Computed values

We ran r²SCAN on the Heusler Pd2HfGa (1 1 0) surface and found that its surface energy is 1.51 J m-2.